{"formula": "cubic ruthenium aluminide", "sg": "Pm-3m", "case": "Zr randomly substituted for Al, Al-site fraction 12%, overall site fraction 6.1/100", "xc": "GGA-PBEsol", "minimum Zr–Zr nearest-neighbor distance [Å]": 3.08, "smallest separation between any zirconium atom and its nearest aluminum neighbour [Å]": 2.93, "smallest separation between any zirconium atom and its nearest ruthenium neighbour [Å]": 2.60, "minimum Al–Al nearest-neighbor distance [Å]": 2.91, "smallest separation between any aluminum atom and its nearest ruthenium neighbour [Å]": 2.51, "minimum Ru–Ru nearest-neighbor distance [Å]": 2.85}